DFT results

## BiSrBaBr [R-3m, no. 166]
PBEsol results
formation energy: -1.5 eV per atom

## BiAg₃Se₄ [I-42m, no. 121]
HSE06 results
remark: without LO-TO splitting
highest zone-center phonon frequency: 197 cm⁻¹

## In₂Pt₃Sr [P6/mmm, no. 191], at the lattice parameters of SrPt₃Al₂
PBEsol results
remark: doubtful
density of states within about 0.2 eV of the Fermi level: 0.279 states/eV per atom

## BiSc₆Sb₂S₃ [C2/m, no. 12]
r²SCAN results
volume: 22 Å³ per atom